DFT results

r2SCAN on r2SCAN+rVV10 geometries gives a surface Si atom (bonded to 3 Si, and to Si of the adsorbate; 0.3 Å below the adsorbate-free surface's top heavy atom; one of 3 alike) beside the adsorbed product of the step SiCl3* → SiCl2* + Cl* (earlier: Si2Cl6 dissociates at its bond to SiCl3; SiCl3 = trichlorosilyl) on pristine p(2×2)-reconstructed Si(100) with buckled dimers (surface concentration Γ = 0.85 nm⁻²) (remark: the product may have lower forms) a Bader charge of Si (ground state) of 0.14 e, a Bader charge of Si (with the core hole, counting its charge) of -1.40 e and a range of the initial-state Si 2p3/2 shifts over the like atoms (highest less lowest) of 0.15 eV.

DFT-r2SCAN predicts that B incorporated on the C sublattice next to B incorporated on the C sublattice in 4H-SiC (4H phase, q = 0, C lattice site with 4 C–Si distances of 1.89 Å) has a Bader charge of Si (one atom 1.4 Å from the defect's centre) of 2.27 e, a Bader charge of Si (one atom 2.4 Å from the defect's centre) of 2.59 e, a Bader charge of Si (mean over 3 atoms 2.5 Å from the defect's centre) of 2.60 e, a Bader charge of C (mean over 2 atoms 2.7 Å from the defect's centre) of -2.72 e, a Bader charge of Si (mean over 2 atoms 3.3 Å from the defect's centre) of 2.47 e and a Bader charge of C (mean over 2 atoms 3.5 Å from the defect's centre) of -2.73 e.

r2SCAN on r2SCAN+rVV10 geometries gives a Si atom (in C4H13N2Si; bonded to H and 2 N, and to Ge of the surface) of the adsorbed product of the step SiH(NMe2)3 → SiH(NMe2)2* + NMe2* on bare Ge(100), with buckled dimers (p(2×2)) (coverage 0.78 per nm²) (remark: the product may have lower forms) a Bader charge of Si (ground state) of 2.19 e, a Bader charge of Si (with the core hole, counting its charge) of 1.62 e and an adsorbate's gain of Bader electrons with the core hole (which overstates the charge transfer) of 0.73.

r2SCAN on r2SCAN+rVV10 geometries gives a Si atom (in Cl3Si; bonded to 3 Cl, and to 2 N of the surface) of the adsorbed product of the step N-H* + SiCl4 → N-SiCl3* + HCl on AlN(10-10) with one NH<sub>2</sub> on each surface Al atom and one H on each surface N atom (surface concentration Γ = 1.08 nm⁻²) (remark: the product may have lower forms) a Bader charge of Si (ground state) of 2.94 e, a Bader charge of Si (with the core hole, counting its charge) of 2.40 e and an adsorbate's gain of Bader electrons with the core hole (which overstates the charge transfer) of 0.54.

r2SCAN on r2SCAN+rVV10 geometries gives a surface Si atom (bonded to 3 Ge, and to C of the adsorbate; 0.4 Å below the adsorbate-free surface's top heavy atom) beside reacted InMe3 (split into CH3In (on Ge and Si), CH3 (on Ge) and CH3 (on Si)) on bare Si0.5Ge0.5(100), with buckled dimers (p(2×2)) (coverage 0.82 per nm²) (remark: one random arrangement of the alloy; other products may be lower) a Bader charge of Si (ground state) of 1.05 e and a Bader charge of Si (with the core hole, counting its charge) of 0.01 e.

r2SCAN on r2SCAN+rVV10 geometries predicts that a surface Si atom (bonded to 4 N; 0.6 Å below the adsorbate-free surface's top heavy atom; one of 3 alike) beside intact adsorbed HNMe2 on bare (10-10) β-Si<sub>3</sub>N<sub>4</sub> (surface concentration Γ = 0.76 nm⁻²) (remark: a bond of the surface opens) has a Bader charge of Si (ground state) of 2.99 e, a Bader charge of Si (with the core hole, counting its charge) of 2.78 e and a range of the initial-state Si 2p3/2 shifts over the like atoms (highest less lowest) of 0.19 eV.